First-principles data

Compound, Symmetry, Case, Theory, Remark, Result
Al2Au, Fm-3m, "vacancies created by randomly removing Al atoms, 5.8 defects per 100 lattice sites, i.e. 9% of the Al sublattice, static lattice, directionally averaged", r²SCAN + Kubo-Greenwood on PBEsol geometries, "not checked against measurements; spin-orbit coupling, which is left out, would probably raise it", residual electrical resistivity 40.5 uOhm cm; residual resistivity per unit defect concentration 7.0 μΩ cm per % of sites
amorphous In2O3, -, "108 O atoms, quenched structure 2, no defects", HSE06 on r²SCAN geometries, such values missed their lab check; a learned potential made the glass, average absolute nuclear quadrupole coupling constant C_Q of ¹⁷O across all sites 3.51 MHz; magnitude of the ¹⁷O quadrupole coupling constant C_Q averaged over the 45 atoms with 3 metal nearest neighbors 5.06 MHz; magnitude of the ¹⁷O quadrupole coupling constant C_Q averaged over the 62 atoms with 4 metal nearest neighbors 2.41 MHz
the gas-phase dissociative ionization e⁻ + SnCl(OEt) → Sn(OEt) + Cl⁺ + 2 e⁻, -, -, CCSD(T)//ωB97X-D3(BJ), not checked against measurements, 0 K thermochemical threshold energy 17.06 eV
oxygen vacancy in amorphous In–Ga–O (In:Ga = 3:1), -, "O coordination 2 In + 1 Ga, mean of 5 sites", HSE06, a learned potential made the glass; not checked against measurements, "minimum one-hop energy barrier for vacancy migration, charge +2 0.52 eV"
a shorted capacitor of tetragonal (P4mm) PbTiO3 (001) between Pt(001) electrodes, -, "9 cation planes thick, ending in TiO2, fcc Pt strained to fit the film, abrupt single-domain model", PBEsol on r²SCAN+rVV10 geometries, "not checked against measurements; the film is so thin that its interfaces distort its middle; a band edge is near the Fermi level in r2SCAN+rVV10, so carriers may spill into the film", "E⊥ in the film (normal to the film plane, negative if opposing P) -3.7 MV/cm"
the reaction N2H4* → NH2NH* + H* on Rh(111) precovered with 6.0 Cl per nm², -, 1.01 nm² cell, rev-vdW-DF2, not checked against measurements, ΔE_rxn (species adsorbed separately) 0.27 eV
CH2C* + O* → CHC* + OH* on Ir(111), -, -, rev-vdW-DF2, not checked against measurements, ΔE_rxn (species adsorbed separately) 0.92 eV
amorphous Al2O3 with 7.2 OH/nm², -, "reaction OH* + Hthd → thd* + H2O (Hthd = 2,2,6,6-tetramethyl-3,5-heptanedione (enol)), lateral cell area 2.22 nm², under 10 Pa of gas", transition-state theory on r²SCAN+rVV10, not checked against measurements; one patch of a glass that a learned potential made; the slab has a lower form, "Arrhenius activation energy for product desorption into the gas phase at 250 °C 0.70 eV; base-10 logarithm of the Arrhenius A factor for release of the gaseous product from the surface, in s⁻¹, at 250 °C 16.8; log10 k_des (k_des in s⁻¹) for the gaseous product at 250 °C 10.0"
interstitial F at the coincidence interface of Si-terminated CoSi2(111) with two sheets of graphene, -, "1 solute atom/1.10 nm², supercell matching 3:7 surface cells, rotation θ = 10.9°, ε(graphene) = 0.1%, 0.1%", RPBE+D4, "the same calculation in r2SCAN missed its lab check; an idealized interface, with no sites tried inside the graphene", "per-solute change in Griffith work of fracture with the solute retained on the graphene surface (Rice-Wang theory, negative if embrittling) 2.53 eV"
(2×1) Si0.5Ge0.5(100) with one hydrogen atom chemisorbed on each atom of the surface dimers, -, "etch step (*Si)Si(OH)3 + H2O(g) → *SiH + Si(OH)4(g) (H2O breaking the last Si-Si back bond; once the site has reacted with 2 H2O), cleaving the 2.36 Å bond of the Si initially bound to O (1.63, 1.64, 1.65 Å) and a second Si (2.36 Å), 1.22 nm² slab cell", HSE06-D3(BJ)//r²SCAN+rVV10, "its k-points omit Γ, so the gap may be too wide; may include the relief of strain in an etched pit; one random arrangement of the alloy", "computed Eg (thin slab with surface states, after the step, any gaseous product desorbed) 2.23 eV; highest occupied energy level of the slab relative to vacuum after the reaction step and removal of any gaseous product -5.29 eV; vacuum-referenced energy of the slab's lowest unoccupied state after reaction and desorption of any volatile product -3.06 eV"
Cu2O, Pn-3m, "Mo on Cu's site, with the pure elements as reservoirs", HSE06, a hybrid suits this metal reservoir poorly; not checked against measurements, "formation energy ΔEf with the Fermi level at the center of the bandgap 2.61 eV; most stable charge state with the Fermi level at midgap 0.00 e; defect formation energy ΔHD,q (q = +2, EF = EV) 1.17 eV; defect formation energy ΔHD,q (q = +1, EF = EV) 1.72 eV; defect formation energy ΔHD,q (q = 0, EF = EV) 2.61 eV; defect formation energy ΔHD,q (q = -1, EF = EV) 4.29 eV"
gaseous CF2CFCF2, -, name: pentafluoroallyl radical, binary-encounter-Bethe (BEB) theory on Hartree-Fock orbitals with an ωB97M-V threshold, not checked against measurements, Maxwellian-averaged ionization rate coefficient at an electron temperature of 2 eV 1.6e-16 m³/s; Maxwellian-averaged ionization rate coefficient at an electron temperature of 3 eV 9.6e-16 m³/s; Maxwellian-averaged ionization rate coefficient at an electron temperature of 5 eV 5.9e-15 m³/s; Maxwellian-averaged ionization rate coefficient at an electron temperature of 10 eV 3.7e-14 m³/s
clean C54-TiSi2(001) surface, -, "MoO2Cl2 adsorbed on a full inhibitor layer of aniline (bound by aniline → C6H6N* + H*; 4.5 per nm²), simulation cell cross-section 1.57 nm²", r²SCAN+rVV10, not checked against measurements; it binds more strongly between the inhibitors; the slab has a lower form, E_ads of the molecule (negative = bound) -0.37 eV
non-crystalline In–Ga–Zn oxide with [In]:[Ga]:[Zn] = 5:1:6, -, "O atom (neighbours Zn at 1.91 Å (which has 4 O), Zn at 1.95 Å (4 O), Zn at 1.96 Å (5 O), Zn at 2.34 Å (5 O)), quenched structure 1, no defects", r2SCAN, not checked against measurements; a learned potential made the glass, O 1s XPS binding energy shift (initial-state approximation) referenced to the mean of all O sites in the defect-free film -0.48 eV
HN(CH3)2 adsorbed on Al/Ir-terminated IrAl(110), -, -, r²SCAN+rVV10//rev-vdW-DF2, the same calculation in rev-vdW-DF2 missed its lab check on binding energies, harmonic Gibbs free energy of adsorption at 10 Pa and 200 °C 0.00 eV; harmonic Gibbs free energy of adsorption at 10 Pa and 300 °C 0.25 eV; harmonic Gibbs free energy of adsorption at 10 Pa and 400 °C 0.50 eV
rutile (TiO2), -, "point defect V_{O}, charge 0, spin 1, about C1 symmetry, nucleus: O with 3 Ti at 1.87 to 2.03 Å, 2.03 Å from the atom with the most spin, the lower in isotropic coupling's size of 2 such", HSE06, "the sign means little, as η is near 1", oxygen-17 quadrupole coupling constant (QCC) -1.26 MHz; electric field gradient asymmetry parameter 0.91
ZrC, Fm-3m, "solute Ru atoms, element-rich limits at μi = μi(pure element) or where a vacancy formation energy reaches zero, other compounds neglected", optB86b-vdW on r²SCAN geometries, the same calculation in r2SCAN missed its lab check; this route is in doubt, "equilibrium activation energy Q for diffusion via Zr vacancies in the Zr-rich limit, measured from its lowest-energy site 10.42 eV; Q (V_Zr mechanism, equilibrium, C-rich, from the most stable site) 9.23 eV"
wurtzite GaN, P63mc, "point defect W_{i}, μi = μi(pure element) for every species", rev-vdW-DF2 with HSE06 band edges, a lower state may be missing; not checked against measurements, formation energy ΔEf with the Fermi level at the center of the bandgap 8.53 eV; most stable charge state with the Fermi level at midgap 2 e
"bare TiN(111), ending in Ti", -, "etch step XeF2(g) → F (on 3 Ti) + XeF (near the surface, with no covalent bond to it) (XeF2 breaking its Xe-F bond), 0.93 nm² cell", r²SCAN+rVV10, not checked against measurements; no saddle was found; r2SCAN+rVV10's magnetism here may be an artefact, activation energy referenced to the starting configuration of the path 0.00 eV
ZrB2, P6/mmm, H trapped at a vacancy of B, r2SCAN, not checked against measurements, log10 of the vacancy-to-host-atom ratio at which half of the hydrogen is trapped at 100 °C -26.9; log10 of the vacancy-to-host-atom ratio at which half of the hydrogen is trapped at 400 °C -15.3; log10 of the vacancy-to-host-atom ratio at which half of the hydrogen is trapped at 800 °C -9.9
CO2 on the fully Si–OH terminated 4H-SiC(0001) surface, -, "molecular adsorption, coverage 1.02 nm⁻²", HSE06-D3//r²SCAN+rVV10, not checked against measurements; an idealized termination, binding energy to the surface (negative if bound) -0.21 eV
"unsaturated bond on a Si atom bonded to three other Si atoms, close to the interface of HfSiO4 on Si(001)", -, "0.6 Å into the Si from interface 1, the upper (001) face of Si against HfSiO4, total charge 0, reaction: Si• + HF → Si-F + H", RPBE, "one path at one site in one model; the released atom ends up bonded, not free; not checked against measurements", "initial-state energy relative to the isolated neutral dangling bond and gas-phase HF 0.05 eV; energy of the reaction-path end point relative to the neutral dangling bond and HF at infinite separation 0.89 eV; ΔE(∞), reactants and products each at infinite separation 0.76 eV"
amorphous HfO2 with 6.7 OH/nm², -, "reaction OH* + FC6H4NH2 → C6H5FN* + H2O, lateral cell area 1.19 nm², under 10 Pa of gas", transition-state theory on r²SCAN+rVV10, not checked against measurements; one patch of a glass that a learned potential made, "Arrhenius activation energy for product desorption into the gas phase at 250 °C 0.90 eV; base-10 logarithm of the Arrhenius A factor for release of the gaseous product from the surface, in s⁻¹, at 250 °C 16.8; log10 k_des (k_des in s⁻¹) for the gaseous product at 250 °C 8.2"
amorphous In-Ga-Zn oxide (In:Ga:Zn = 2:2:1), -, "In atom (bonded to 7 O; to 6 O without the defect; 2.75 Å from the defect) at interstitial H (charge +1; as a hydroxyl; nearest metals In at 2.5 Å, In at 2.7 Å, In at 2.7 Å, In at 2.7 Å and Zn at 2.7 Å)", LAK on r²SCAN geometries, "such values missed their lab check, which had only other elements; a learned potential made the glass; includes a lasting rearrangement of the glass; the sign means little, as η is near 1", ¹¹⁵In C_Q 115 MHz
HCHO adsorbed on Si-terminated hexagonal MoSi2(10-11), -, -, detailed balance with unit sticking on optB88-vdW//rev-vdW-DF2, the same calculation in rev-vdW-DF2 missed its lab check on binding energies, log10 of the desorption rate constant in s⁻¹ at 200 °C -2.0; log10 of the desorption rate constant in s⁻¹ at 300 °C 1.3; log10 of the desorption rate constant in s⁻¹ at 400 °C 3.6
SiO2/4H-SiC structure (polar faces) after nitridation, -, C atom (bonded to 1 O at 1.43 Å and 3 Si at 1.88 to 1.95 Å; bonded to the added O; 0.7 Å into the 4H-SiC from the interface at the C face (000-1) of 4H-SiC) at interstitial O (charge -2; 0.6 Å into the amorphous SiO2 from the interface at the C face (000-1) of 4H-SiC) in a stack, HSE06 ΔSCF, atoms' shifts narrowly missed their lab check; one small model of the interface; a lower structure may be missing, C 1s CLS vs. the same atom with the defect absent -1.75 eV
tetragonal (P4mm) BaTiO3(001) sandwiched between short-circuited Rh(001) electrodes, -, "17 cation planes thick, ending in BaO, fcc Rh strained to fit the film, abrupt single-domain model", PBEsol on r²SCAN+rVV10 geometries, not checked against measurements; a band edge may be pinned at the Fermi level, "E⊥ in the film (normal to the film plane, negative if opposing P) 1.1 MV/cm"
gas-phase reaction MoOF4 + Si(OH)(NH2)3 → MoO(OSi(NH2)3)F3 + HF, -, second reactant: a molecular model of a silanol on nitride; surface modeled: silicon nitride, PBE0-D3(BJ)//ωB97X-D3(BJ), not checked against measurements, singlet TS enthalpy relative to isolated reactants (T = 298 K) -7.4 kJ mol⁻¹
bare Mo(110), -, "reaction [C4H9S]* + GaMe3 → Me* + [C4H9S]GaMe2 (GaMe3 = trimethylgallium) at a full inhibitor layer of butanethiol (bound by BuSH → C4H9S* + ½ H2; 5.9 per nm²), less one molecule per cell,, 1.54 nm² cell, gas at 10 Pa", transition-state theory on r²SCAN+rVV10, "not checked against measurements; from a constrained structure, not a true saddle; the top may be a constrained point on the way into the layer; with estimated vibrations", log10 of the attempt frequency for reaction from the adsorbed state in s⁻¹ at 250 °C 10.9; log10(k/s⁻¹) from the adsorbed state at 250 °C -0.1
N on O's site in amorphous InGaZnO4 of low density (5.53 g/cm³), -, "at an O site originally bonded to Ga at 1.86 Å, Zn at 1.96 Å, In at 2.11 Å, Fermi level at the conduction band minimum, against ½N2 and ½O2", HISS, "a learned potential made the glass; not checked against measurements, and a related check on crystals missed; a single hole may be bound too weakly; one site in one model", formation energy at charge 0 4.50 eV
amorphous In-Zn-O with In:Zn = 1:1, -, "Zn atom (with a share of the trapped electrons; neighbours O at 1.95 and 1.96 Å; nearest metal Zn at 2.59 Å; 1.35 Å from the defect) at an O vacancy (charge 0; the missing O was bonded to 1 In and 3 Zn; nearest metals Zn at 1.4 Å, Zn at 1.8 Å, Zn at 1.9 Å, In at 2.3 Å and Zn at 3.0 Å)", HSE06 ΔSCF on r²SCAN geometries, not checked against measurements; a learned potential made the glass, Zn 2p core-level shift (CLS) from the mean Zn binding energy in the pristine film 0.33 eV
pristine tungsten (110) substrate, -, "surface W atom (bonded to 10 W, and to 2 O of the adsorbate; 0.1 Å above the adsorbate-free surface's top heavy atom; one of 2 alike) beside reacted O3 (split into 3 × O (on W)), adsorption density 0.88 nm⁻²", r²SCAN on r²SCAN+rVV10 geometries, other products may be lower, initial-state Bader charge of W (no core hole) 0.60 e; atoms-in-molecules (AIM) charge on W with the core vacancy present and its charge counted 0.06 e